First-principles data

## rutile SnO2 (P42/mnm), Zn on Sn's site next to a vacancy of O, charge +1, spin 1/2, about Cs symmetry, nucleus: Sn with 6 O at 2.02 to 2.15 Å, 2.15 Å from the atom with the most spin
PBEsol on HSE06 geometries results
remark: the isotropic part lacks core polarization
isotropic ¹¹⁹Sn hyperfine coupling constant A<sub>iso</sub>: 167 MHz
anisotropic part (A∥ − a)/2 of the ¹¹⁹Sn hyperfine interaction: 3.70 MHz